{"formula": "K2CdTiO4", "sg": "I-4", "xc": "vdW-DF3-opt2", "atomic volume [Å3/atom]": 17.2}